Simulation summary

1. ScNi₂Al₂Si (space group Pmmn), temperature: 1600: PET-MAD, by classical dynamics at 300 K coefficient of linear thermal expansion (CLTE) at 300 K from MD simulations using a universal machine-learning potential 13.8 ppm/K
2. TiVSi₄ (space group P6₄22), temperature: 1600: PET-MAD, by classical dynamics at 300 K coefficient of linear thermal expansion (CLTE) at 300 K from MD simulations using a universal machine-learning potential 13.1 ppm/K
3. Li₂Sc₃AsS₄ (space group R3̄m), temperature: 2400: PET-MAD, by classical dynamics at 300 K coefficient of linear thermal expansion (CLTE) at 300 K from MD simulations using a universal machine-learning potential 20.3 ppm/K